| crystal | case | method | remark | result |
|---|---|---|---|---|
| interface between TiN(001) and corundum-type In$_{2}$O$_{3}$(11$\bar{2}$0) | - | r2SCAN+rVV10 with HSE06 band edges | - | electron barrier -0.68 eV |
| I-42d AgAlSe2(101) on P4/nmm AgLaOS(102) | - | r2SCAN+rVV10 with HSE06 band edges | - | valence offset (film less substrate) -0.35 eV; conduction offset (film less substrate) -0.43 eV |
| BaWO$_{4}$(001)/cubic LaAlO$_{3}$(110) interface | - | r2SCAN+rVV10 | - | work of separation 0.89 J/m²; shortest distance across 1.96 Å; interface dipole -1.31 eV |
| MgAu(111)/SrWO$_{4}$(001) interface | - | r2SCAN+rVV10 | - | shortest distance across 1.96 Å; interface dipole 0.22 eV |
| SrY$_{2}$O$_{4}$(001)/AlInAs$_{2}$(112) [zincblende (110)] interface | - | r2SCAN+rVV10 | - | work of separation 0.72 J/m²; shortest distance across 1.77 Å; interface dipole -1.80 eV |
| SrRuO$_{3}$(010)/Ga$_{2}$AsP(001) [zincblende (100)] interface | - | r2SCAN+rVV10 | this method failed a lab check: work of separation | work of separation 2.14 J/m² |
| GaN/a-Al$_{0.7}$Ti$_{0.3}$ON$_{0.43}$ interface | - | dielectric-dependent PBE0 | a learned potential made the glass | calculated insulator gap 4.454 eV |
| monolayer MoS$_{2}$/a-Ta$_{0.8}$Nb$_{0.2}$O$_{1.52}$N$_{0.65}$ interface | - | r²SCAN | a learned potential made the glass; this method failed its lab check | insulator density 6.972 g/cm³; insulator's optical permittivity 5.204 |
| MoAl5 on 4H-SiC(0001) | - | r2SCAN with HSE06 band edges | this method failed its lab check | electron barrier 1.49 eV; hole barrier 1.65 eV |
| GdScO$_{3}$(001) grown on KNiF$_{3}$(110) | - | r2SCAN+rVV10 with HSE06 band edges | 4f levels left out | valence offset (film less substrate) 1.51 eV; conduction offset (film less substrate) 1.55 eV |
| monolayer MoS$_{2}$ stacked on monolayer ZrS$_{3}$ | - | r2SCAN+rVV10 with HSE06 band edges | - | electron barrier from the lower sheet into the upper 0.437 eV |
| substitutional Se on the Ge/Si site at the NiSi$_{0.5}$Ge$_{0.5}$(010)/Si$_{0.5}$Ge$_{0.5}$(001) interface | 1.62 x 10^14 cm^-2 | HSE | a nearly equal site gives another shift; an idealized interface; the same calculation in r2SCAN failed its lab check | energy relative to the main interface site (in place of Ge, in the interior of Si0.5Ge0.5) 1.38 eV; energy relative to the main interface site (in place of Ge, in the third atomic layer of Si0.5Ge0.5) 0.67 eV; energy relative to the main interface site (in place of Ge, in the first atomic layer of Si0.5Ge0.5) 0.10 eV; energy relative to the main interface site (in place of Si, in the first atomic layer of NiSi0.5Ge0.5) 0.00 eV; energy relative to the main interface site (in place of Ge, in the interior of NiSi0.5Ge0.5) 0.66 eV |